First-principles data

Calculations on monoclinic GeMnS4 (C2/m, No. 12) with r2SCAN+rVV10 yield a shear modulus of 26.4 GPa, a Young's modulus of 65.0 GPa, a Poisson ratio of 0.23, a density of 3.71 g/cm³, a hydrostatic bulk modulus of 27.1 GPa and a universal anisotropy index of 6.9.
Calculations on orthorhombic Ca5Ga2N4 (Cmce, No. 64) with r²SCAN yield a shear modulus of 51.5 GPa, a Young's modulus of 126 GPa, a Poisson ratio of 0.22, a density of 3.43 g/cm³, a hydrostatic bulk modulus of 74.8 GPa and a universal anisotropy index of 0.02. Experimentally, Ca5Ga2N4 (phase not stated) has a density of 3.42 g/cm³ (orthorhombic, X-ray density).